DFT results

## Ge<sub>2</sub>SbAlTe<sub>5</sub> [P3m1]
rev-vdW-DF2 results
volume per atom: 28.4 Å3/atom

## SrPbZrHfO<sub>6</sub> [Pm]
B3LYP results
theoretical band-gap energy: 5.01 eV

## AlNbO<sub>4</sub> [P-4m2]
DFT (PBE) results
remark: doubtful
m<sub>e</sub>*: 0.72 mₑ

## Ta2AlC MAX phase [P63/mmc]
r2SCAN meta-GGA results
formation enthalpy: -0.61 eV per atom

## IrNi7Si8 [Cm]
r2SCAN meta-GGA results
density of states within about 0.4 eV of the Fermi energy: 0.248 states/eV per atom

## SnO<sub>2</sub> [P6<sub>3</sub>22]
DFT-LDA results
m<sub>e</sub>*: 0.48 mₑ
experimental value: SnO2 (P42/mnm): electron mass 0.3 m_e (density-of-states)

## Ge<sub>3</sub>SeTe<sub>2</sub> [C2/m], under an applied pressure of 3 GPa
HSE03 results
theoretical band-gap energy: 0.24 eV

## BaSnO2 [P4mm], -0.75% biaxial strain in the (001) plane
DFT-LDA results
remark: doubtful: it relaxed to a cell whose proportions differ from the given one's by over 8%
E<sub>strain</sub>: 0.689 meV per atom
⟨σ<sub>∥</sub>⟩ (tension positive): -0.844 GPa

## AuPdCo<sub>2</sub>Ge<sub>4</sub> [Pm]
r2SCAN meta-GGA results
remark: doubtful: it includes the strain energy of another functional's geometry
formation enthalpy: -0.05 eV per atom

## ZrS<sub>2</sub> [Pca2<sub>1</sub>], uniaxial strain ε = -1.5% along [100]
HSE06@PBE results
theoretical lowest direct bandgap: 2.141 eV

## In<sub>2</sub>AlAsSb<sub>2</sub> [F222], +3% biaxial strain parallel to (001)
DFT (PBEsol) results
density of states within about 0.2 eV of the Fermi energy: 0.423 states/eV per atom
E<sub>strain</sub>: 14.71 meV per atom
⟨σ<sub>∥</sub>⟩ (tension positive): 3.153 GPa

## β-MgCl<sub>2</sub> [P-3m1]
DFT-LDA results
minimum optical phonon frequency ω<sub>min</sub> at the Γ point (imaginary modes negative): 165.1 cm^-1